First-principles data

| compound | symmetry | system | theory | remark | result |
|---|---|---|---|---|---|
| MgZr<sub>3</sub>Pd<sub>12</sub> | P4/mmm | neutral interstitial C atom, 32-atom supercell, elemental reference states | r2SCAN+SOC | doubtful: it includes the strain energy of another functional's geometry | formation energy E<sub>f</sub> 2.46 eV |
| InBiSe2 | R3m | (11-20) surface, 8.4 Å film | HSEsol | doubtful: it includes the strain energy of another functional's geometry | surface energy σ 0.29 J/m² |
| BaIrIn<sub>2</sub> | R3m | In-site Ge (site 2 of 2), 1 of 16 replaced | GGA-PBEsol | - | average DOS within approximately ±0.4 eV of the Fermi level 0.545 states/eV per atom |
| ordered Mg<sub>0.5</sub>Zn<sub>0.5</sub>Sc(110) | P4mm | 11.1 Å thin film | HSE | - | computed band-gap energy 0.00 eV |